DFT results

Mo5Ge3 (space group #140), at T = 300 K by r2SCAN meta-GGA (remark: metallic, and in good metals electrons carry most of the heat; the lattice part leaves out scattering by electrons, so may be too high) → lattice contribution to the thermal conductivity parallel to a 7.2 W/mK, κ_lat (b axis) 7.2 W/mK, κL along c 9.6 W/mK
BiIn2TaO8 (space group #65), at T = 600 K by r2SCAN meta-GGA → lattice thermal conductivity (kL) 5.4 W/mK, kL (no isotope scattering) 5.4 W/mK, lattice thermal conductivity of a polycrystal with 100 nm grains 4.3 W/mK, phonon thermal diffusivity 1.8 mm²/s, heat capacity at constant volume (Cv) 3.01 MJ/(m³ K), heat-capacity-weighted anharmonic linewidth (% of frequency) 5.1
KNaLaNbO5 (space group #129), at T = 300 K by r2SCAN meta-GGA → lattice contribution to the thermal conductivity parallel to a 3.2 W/mK, κ_lat (b axis) 3.2 W/mK, κL along c 2.1 W/mK
TaPtAl (space group #216), at T = 600 K by r2SCAN meta-GGA → lattice thermal conductivity (kL) 26 W/mK, kL (no isotope scattering) 26 W/mK, lattice thermal conductivity of a polycrystal with 100 nm grains 14 W/mK, phonon thermal diffusivity 12 mm²/s, heat capacity at constant volume (Cv) 2.21 MJ/(m³ K), heat-capacity-weighted anharmonic linewidth (% of frequency) 0.48
Sr2CrO3Br (space group #129), at T = 300 K by r2SCAN+U+rVV10 → lattice contribution to the thermal conductivity parallel to a 5.9 W/mK, κ_lat (b axis) 5.9 W/mK
ScAlN2 (space group Pmc21), at 300 K by r2SCAN meta-GGA → lattice thermal conductivity (kL) 55 W/mK, kL (no isotope scattering) 55 W/mK, lattice thermal conductivity of a polycrystal with 100 nm grains 29 W/mK, phonon thermal diffusivity 24 mm²/s, heat capacity at constant volume (Cv) 2.32 MJ/(m³ K), heat-capacity-weighted anharmonic linewidth (% of frequency) 0.52
Ti5Ge3 (space group #193), at T = 600 K by r2SCAN meta-GGA (remark: metallic, and in good metals electrons carry most of the heat; by r2SCAN, their part is 13 W/(m K) at 300 K; the lattice part leaves out scattering by electrons, so may be too high) → lattice thermal conductivity (kL) 7.3 W/mK, kL (no isotope scattering) 7.8 W/mK, lattice thermal conductivity of a polycrystal with 100 nm grains 5.5 W/mK, phonon thermal diffusivity 2.9 mm²/s, heat capacity at constant volume (Cv) 2.52 MJ/(m³ K), heat-capacity-weighted anharmonic linewidth (% of frequency) 0.75
Sr2ZnSbP (space group #11), at T = 600 K by r2SCAN+rVV10 → lattice thermal conductivity (kL) 1.1 W/mK, kL (no isotope scattering) 1.1 W/mK, lattice thermal conductivity of a polycrystal with 100 nm grains 0.91 W/mK, phonon thermal diffusivity 0.79 mm²/s, heat capacity at constant volume (Cv) 1.38 MJ/(m³ K), heat-capacity-weighted anharmonic linewidth (% of frequency) 3.7